Calculated properties

At the ωB97X-D3(BJ) level, the transition state for the gas-phase silylation reaction CoCl$_2$ + Si$_2$H$_6$ → Co(SiH$_3$)Cl + SiH$_3$Cl (quartet PES) shows a fragment spin population of reactant 1 of 2.75.

At the ωB97X-D3(BJ) level, an intermediate of the gas-phase ligand exchange IrF6 + Al(N(CH3)2)3 → Ir(N(CH3)2)F5 + Al(N(CH3)2)2F (quartet, whose only reacting bonds are the old Al-N and the new Al-F) (remark: spin-contaminated) shows a fragment spin population of reactant 1 of 1.99.